trigonal TaMoCN in P3m1, P3m1 configuration, 6% heteroatomic pairs by r2SCAN-L (remark: doubtful: it includes the strain energy of another functional's geometry) -> energy measured from that of the P3m1 ordering with an unlike-pair fraction of 12% 11.48 meV per atom